Simulation summary

## CuPt-ordered InP₀.₅As₀.₅
DFT-PBEsol results
density: 5.198 g/cc
average distance from each atom to its closest neighbor: 2.570 Å
a: 4.231 Å
c: 20.74 Å
mean bond length between the In site and its 4 nearest neighbours: 2.592 Å